(201) surface of centrosymmetric antipolar orthorhombic HfO2 (Pbca), long axis a, with water at a chemical potential of -1.5 eV from a free molecule's energy at 0 K, lowest termination found | r2SCAN+rVV10 (remark: this method missed its lab check) | specific surface energy 1.70 J/m^2
the (01-12) surface of α (corundum, R-3c) Ga2O3, with water at a chemical potential of -1.5 eV from a free molecule's energy at 0 K, lowest termination found | r2SCAN+rVV10 (remark: this method missed its lab check) | specific surface energy 1.74 J/m^2
the (001) surface of α-PbO2-type (Pbcn) TiO2, with water at a chemical potential of -1.0 eV from a free molecule's energy at 0 K, lowest termination found | r2SCAN+rVV10 (remark: this method missed its lab check) | specific surface energy 1.11 J/m^2